crystal & space group & functional & absorption of a small sphere in water (400 to 700 nm) [μm²/μm³] & absorption of a small sphere in water (700 to 1350 nm) [μm²/μm³] \\
\hline
Rh$_{3}$Sb$_{2}$As$_{2}$ & P2$_{1}$/c, No. 14 & r²SCAN & 12 & 4.5 \\